Computed values

* WV3S4Te4 [P3m1]: GGA-PBE density of states within about 0.4 eV of the Fermi energy 0.529 states/eV per atom, spin polarization near E_F -27.65 %, highest spin moment of any atom 0.852 Bohr magnetons
* alpha-Si3N4 [P31c], Sb substituting for Si (site 2 of 2), 1 in 12: PET-OMat-S (machine-learned potential) ΔE_sub 6.34 eV